Within GGA-PBE, AlTaO4 (Cmc21) is found to have a density of 6.142 g/cm³, a mean distance to the nearest neighbour of 1.851 Å, a lattice constant a of 3.635 Å, a lattice constant b of 16.12 Å and a lattice constant c of 5.018 Å. In the lab, AlTaO4 (alumotantite, Pbcn) shows a density of 7.47 g/cm³.
Within r²SCAN, rhombohedral PbSc2B2O7 (R32) is found to have a density of 3.541 g/cm³, a mean distance to the nearest neighbour of 1.608 Å, a lattice constant a of 5.173 Å, a lattice constant c of 26.15 Å and a mean distance from the Pb site to its 6 nearest neighbours of 2.589 Å.